Simulation summary

Task: estimate the DFT (r2SCAN) result for SnTe (#198) (temperature: 300).
Answer: r2SCAN-BTE phonon thermal conductivity at 300 K, maximised over all directions 0.42 W/m·K, direction-averaged phonon thermal conductivity of the isotopically pure crystal at 300 K from the Boltzmann transport equation with r2SCAN 0.43 W/m·K, 4-phonon to total scattering rate ratio for heat-carrying modes (phonon BTE, r2SCAN, 300 K) 11.5 %, phonon mean-free-path at a normalised accumulated thermal conductivity of 0.5 at 300 K (Peierls–Boltzmann equation, r²SCAN) 21.4 nm, a-axis lattice thermal conductivity at 300 K (r2SCAN, phonon BTE) 0.42 W/m·K and κ$_{L}$ along b at 300 K (r2SCAN, phonon BTE) 0.42 W/m·K
Experiment gives SnTe (Fm-3m) a thermal conductivity of 9.1 W/(m K) (300 K).

Task: estimate the DFT (r2SCAN) result for Sn$_{3}$RhCo$_{3}$Ge$_{3}$Te$_{6}$ (#148).
Answer: total magnetic moment per atom 0.00 μB per atom

Task: estimate the r2SCAN+rVV10 result for Al2VSe2S2 (P-3m1).
Answer: total magnetic moment per atom 0.00 μB per atom

Task: estimate the hybrid DFT (HSE06) result for AlAgK$_{2}$As$_{2}$ (#72).
Answer: calculated bandgap energy 1.37 eV

Task: estimate the r2SCANh result for AgBa$_{2}$O$_{4}$ (#139).
Answer: calculated bandgap energy 0.00 eV

Q: What does DFT (r2SCAN) give for BeB$_{2}$O$_{4}$ (#14)?
A: The ΔH$_{f}$ is -2.67 eV per atom.

Q: What does DFT (r2SCAN) give for pseudowollastonite-type SrGeO3 (C2/c)?
A: The vertical energy gap from the conduction band edge to the next band up is 1.53 eV, the minimum VB1–VB2 splitting over states near the VBM is 0.00 eV, the minimum eigenvalue of the hole effective-mass tensor is 2.64 mₑ, the m$_{h}$* along the heaviest direction is 6.84 mₑ, the abs(E$_{v}$↑ − E$_{v}$↓) is 0.00 eV and the energy separation between the highest and second-highest valence bands at the VBM k-point is 0.09 eV.

Q: What does DFT (r2SCAN) give for Pd$_{4}$W (#87)?
A: The ΔH$_{f}$ is -0.07 eV per atom.